First-principles data

1. CrMnSi<sub>2</sub> (P2<sub>1</sub>, no. 4): r2SCAN meta-GGA volume 12 Å^3/atom
2. CaAl<sub>2</sub>O<sub>4</sub> (calcium monoaluminate) (P2<sub>1</sub>/c, no. 14), (100)-oriented surface: r2SCAN meta-GGA surface energy γ 1.4 J m⁻²